{"formula": "triclinic Sb4O2S2TeSe", "sg": "P-1, triclinic", "case": "P-1 order with 100% unlike pairs", "xc": "r2SCAN+D3(BJ)", "hole mass (harmonic mean over directions) [m_e]": 0.516, "energy relative to the Cm order [meV/atom]": 1.495}
{"formula": "orthorhombic PtNa2S2", "sg": "Immm, orthorhombic", "case": "-1.6% uniaxial strain along [010]", "xc": "r²SCAN", "hole mass (harmonic mean over directions) [m_e]": 1.121, "energy relative to the unstrained cell [meV/atom]": 1.447, "uniaxial stress, positive in tension [GPa]": -1.410}
{"formula": "orthorhombic CuC2N3", "sg": "Cmcm, orthorhombic", "xc": "rVV10", "remark": "doubtful", "hole mass (harmonic mean over directions) [m_e]": 1.099}
{"formula": "triclinic C12H18Cd2Cl4N6S2", "sg": "P-1, triclinic", "xc": "PBEsol+D3", "remark": "doubtful", "hole mass (harmonic mean over directions) [m_e]": 5.313}